Simulation summary

Within DD-PBE0 on HSE06 geometries, Ta incorporated on the Si sublattice (TaSi) in β-silicon nitride (#176) (charge 0, spin 1/2, about Cs symmetry, nucleus: N with 3 Si at 1.74 to 1.76 Å, 3.16 Å from the atom with the most spin) is found to have an isotropic ¹⁴N hfcc of 9.73 MHz, a ¹⁴N anisotropic hyperfine constant b (A∥ = a + 2b) of 0.84 MHz, a ¹⁴N NQCC of -2.27 MHz and a spin-up minus spin-down electron count in the atom's Voronoi cell of 0.028 electrons.